Simulation summary

Q: What does ωB97M-V/C-PCM//B3LYP-D4 give for aqueous-phase scission of the silicon–oxygen bond in Si(OSiH$_{3}$)F$_{2}$-OSiH$_{3}$ (a molecular model for SiO$_{2}$) by the HF$_{2}$⁻ ion (1 explicit waters beyond the reactants, c(etchant) = 1 mol/L, associative) (remark: this method missed its lab check; the change with temperature is unreliable; with so few waters the barrier may be far off)?
A: The log10 of the Eyring rate per bond in s⁻¹ (80 °C, 1 mol/L of etchant) is 5.5.

Q: What does r²SCAN+rVV10 give for Hf$_{0.75}$Zr$_{0.25}$O$_{2}$ (Pca2₁) doped with Ti at 6.25% of the cation sublattice (fully relaxed, single Hf$_{23}$Zr$_{7}$Ti$_{2}$O$_{64}$ SQS)?
A: The mean static permittivity (at fixed strain) is 24.0, the static permittivity along the long axis a (at fixed strain) is 21.0, the static permittivity along b (at fixed strain) is 26.3 and the static permittivity along the polar axis c (at fixed strain) is 24.7.

Task: estimate the ωB97M-V/SMD//B3LYP-D4 result for the aqueous cleavage of the Al-O bond of Al(OH)2(H2O)-OSi(OH)3 (a cluster model of a silicate of Al) by two HF (1 M pre-complexed etchant, +3 explicit H2O, new metal-ligand bond forms first) (remark: this method missed its lab check; includes the metal's uptake of water; the metal may hold too few waters; forms with a further bridge, which can be much lower, were left out).
Answer: electronic energy of the reactant complex relative to the separated reactants -124.9 kJ/mol and electronic energy of the first intermediate relative to the separated reactants (with the bond whole and a new group other than water on the metal) -166.2 kJ/mol

Task: estimate the HSE06 ΔSCF on r²SCAN+rVV10 geometries result for an N atom (in Cl3H5HfN3Ti; bonded to H, Ti and Hf) of the adsorbed product of the step Hf-N-H* + TiCl4 → Hf-N-TiCl3* + HCl (earlier: HfCl4 binds at N-H and loses Cl as HCl, then NH3 replaces the grafted group's Cl with NH2, releasing HCl (three times)) on β-Si3N4(0001) with 6.0 NH2 and 6.0 NH per nm² (coverage 0.67 per nm²) (remark: not checked against measurements; the product may have lower forms).
Answer: core-level N 1s binding-energy shift (relative to N bonded to 3 H in gaseous NH3) -5.45 eV

Q: What does r²SCAN+rVV10 give for the reaction AsH2C(CH3)3(g) → AsHC(CH3)3* + H* (dissociative adsorption) at two neighbouring top atoms (bare Si and bare Si) on otherwise hydrogen-covered silicon (111) surface (surface supercell of 1.15 nm²) (remark: not checked against measurements)?
A: The adsorption energy before reaction (negative if bound) is -1.18 eV and the reaction energy (from the separated reactants to the product) is -2.72 eV.

Task: estimate the HSE06-D3(BJ) on r²SCAN+rVV10 geometries result for one O atom on free-standing monolayer 1H-WSe2 with one Se vacancy in the upper face (where it lands from below).
Answer: computed gap between the filled and empty levels at Γ (in a periodic sheet of 80 atoms) 1.66 eV

Q: What does r2SCAN give for the As$_\text{O}$ defect in β-gallium sesquioxide (Wyckoff letter i, multiplicity 4, bonded to 3 Ga, mean bond length 1.87 Å) (remark: this charge state isn't settled)?
A: The distance from the As atom to its nearest neighbour, O (charge +7) is 1.73 Å and the displacement of the As atom from the lattice site (charge +7) is 2.45 Å.

Q: What does DD-r²SCAN give for the N$_\text{O}$ defect in monoclinic zirconium(IV) oxide (at the O site with 3 Zr neighbors (average distance 2.09 Å), spin moment 0 μB in the +5 charge state and 1 μB in the +4 charge state) (remark: it has rearranged away from the named sites)?
A: The mass-weighted displacement ΔQ between the charge states (+5/+4) is 2.25 amu^½ Å and the largest displacement of an atom between the charge states (+5/+4) is 0.24 Å.

Q: What does r2SCAN give for Au migration by the vacancy mechanism in Nb4N3 (space group I4/mmm) (on Nb's site, paired with a vacancy of Nb, rich limits set by the pure elements or spontaneous vacancies, ignoring other compounds) (remark: this method missed its lab check; diffusion in real samples may be far faster)?
A: The activation energy of diffusion with equilibrium vacancies (Nb-rich) is 4.86 eV and the activation energy of diffusion with equilibrium vacancies (N-rich) is 3.23 eV.

Q: What does r²SCAN+rVV10//rev-vdW-DF2 give for the reaction Hf(cyclo[CCHCHCHCH])Cl3* → HfCl3* + cyclo[CCHCHCHCH]* on Hf/N-terminated HfN(100) (remark: this method puts whole depositions too far uphill)?
A: The reaction energy (each species adsorbed separately) is 1.35 eV.

Task: estimate the LDA result for a bilayer of ZrSSe (S-Zr-Se from the bottom) in AbC AbC stacking (stacking sequence read from the bottom up, capital letters denote anions) (remark: not checked against measurements).
Answer: valence band maximum relative to the vacuum above -5.925 eV and conduction band minimum relative to the vacuum above -5.543 eV

Task: estimate the rev-vdW-DF2 result for SiI(ads) → I(ads) + Si(ads) on CoSi$_{2}$(110) (Co/Si termination) (remark: this method missed its lab check).
Answer: activation barrier from the adsorbed reactant 0.39 eV

Q: What does optB88-vdW//rev-vdW-DF2 give for an adlayer of dmbd on Al/Ru-terminated RuAl(110) (1.01 nm² cell, dmbd: 2,3-dimethylbutadiene) (remark: not checked against measurements; a forced packing, past saturation)?
A: The mean adsorption energy per adsorbate (negative if bound) (3.9 per nm²) is -0.72 eV.

Q: What does RPBE//rev-vdW-DF2 give for Cl on tetragonal MoSi$_{2}$(112), Si-terminated and precovered with 2.4 (CH$_{3}$)$_{3}$CN fragments/nm² (A = 1.65 nm²) (remark: the same calculation in rev-vdW-DF2 missed its lab check on clean surfaces)?
A: The adsorption energy (negative if bound) is -3.15 eV.

Task: estimate the HISS + transition-state theory with r²SCAN prefactors result for interstitial H in a non-crystalline In-Si-Zn mixed oxide (In:Si:Zn = 3:1:2 by moles of metal) (sample-averaged value) (remark: a learned potential made the glass; the activation energy is too high, to judge by measurements on In-Ga-Zn oxides).
Answer: log10 of the defect's diffusivity in cm²/s (charge +1, at 100 °C) -18.2, log10 of the defect's diffusivity in cm²/s (charge +1, at 200 °C) -14.6, log10 of the defect's diffusivity in cm²/s (charge +1, at 300 °C) -12.3 and log10 of the defect's diffusivity in cm²/s (charge +1, at 400 °C) -10.7

Task: estimate the r²SCAN+rVV10 result for a single Al adatom at a close-packed step of Pt(100) (remark: the program warned about an electronic state).
Answer: energy at the step's foot relative to the terrace -0.190 eV